Computed values

## gaseous NbCl5(SMe2), name: pentachloro(dimethyl sulfide)niobium
ωB97M-V//ωB97X-D3(BJ) results
S 3p share of the orbital emptied by vertical ionization: 67 %
Cl 3p share of the orbital emptied by vertical ionization: 19 %
H 1s share of the orbital emptied by vertical ionization: 8 %
root-mean-square radius of the orbital emptied by vertical ionization: 2.1 Å

## gaseous Zr(OMe)4(SMe2), name: (dimethyl sulfide)tetramethoxozirconium
ωB97M-V//ωB97X-D3(BJ) results
S 3p share of the orbital emptied by vertical ionization: 51 %
O 2p share of the orbital emptied by vertical ionization: 32 %
H 1s share of the orbital emptied by vertical ionization: 11 %
root-mean-square radius of the orbital emptied by vertical ionization: 2.3 Å